Simulation summary

Cu7IrAl8O16 (P2/m) (dopants on mutually distant sites) was studied in r2SCAN, where its closest separation of the Ir atom pair equals 5.674 angstrom.
Mn3Ir2Pt10Ga (Pmm2) (short dopant–dopant distance) was studied in r2SCAN, where its closest separation of the Ir atom pair equals 2.694 angstrom.
Within r2SCAN, Co5IrPd6 (Cm) (short dopant–dopant distance) is found to have a closest separation of the Ir atom pair of 2.563 angstrom.
IrPt11Ag4 (Ama2) (dopants on mutually distant sites) was studied in r2SCAN, where its closest separation of the Ir atom pair equals 4.846 angstrom.